Task: estimate the TASK result for ordered In$_{1.5}$Al$_{0.5}$O$_{3}$ (space group No. 148).
Answer: TASK-calculated energy separation between the lowest direct gap and the fundamental gap 0.15 eV

Q: What does TASK give for CsBeAsO4 (space group Pna21)?
A: The TASK-calculated energy separation between the lowest direct gap and the fundamental gap is 0.00 eV.

Q: What does TASK give for GaSc$_{3}$O$_{6}$ (space group No. 1)?
A: The TASK-calculated energy separation between the lowest direct gap and the fundamental gap is 0.00 eV.

Task: estimate the TASK result for Cd$_{4}$OF$_{6}$ (space group No. 137).
Answer: TASK-calculated energy separation between the lowest direct gap and the fundamental gap 0.03 eV

Task: estimate the TASK result for WYB$_{4}$ (space group No. 55).
Answer: TASK-calculated energy separation between the lowest direct gap and the fundamental gap 0.12 eV

Task: estimate the TASK result for magnesium boronitride (space group No. 194).
Answer: TASK-calculated energy separation between the lowest direct gap and the fundamental gap 0.00 eV

Q: What does TASK give for Ga$_{2}$SrAs$_{2}$ (space group No. 10)?
A: The TASK-calculated energy separation between the lowest direct gap and the fundamental gap is 0.00 eV.

Q: What does TASK give for BeCdSi$_{2}$N$_{4}$ (space group No. 82)?
A: The TASK-calculated energy separation between the lowest direct gap and the fundamental gap is 0.50 eV.

Task: estimate the TASK result for MoHfLi$_{2}$O$_{6}$ (space group No. 146).
Answer: TASK-calculated energy separation between the lowest direct gap and the fundamental gap 0.08 eV

Q: What does TASK give for Li2Ti3O7 (space group P21/m)?
A: The TASK-calculated energy separation between the lowest direct gap and the fundamental gap is 0.02 eV.

Q: What does TASK give for ZnBeGe2N4 (space group I-4)?
A: The TASK-calculated energy separation between the lowest direct gap and the fundamental gap is 0.00 eV.

Q: What does TASK give for Sc$_{2}$YN$_{3}$ (space group No. 164)?
A: The TASK-calculated energy separation between the lowest direct gap and the fundamental gap is 0.79 eV.